First-principles data

crystal  space group  theory  remark  net moment [μB/atom]
tetragonal IrTiF5  I-4, No. 82  r2SCAN+U  the magnetic order is undecided  0.14
rhombohedral ScZn2LiS4  R-3m, No. 166  r2SCAN meta-GGA  -  0.00
tetragonal Ag2Fe3HfAs4  P4mm, No. 99  r2SCAN+rVV10  the magnetic order is undecided  0.81
orthorhombic GaNi3P3  Imm2, No. 44  r2SCAN+rVV10  -  0.00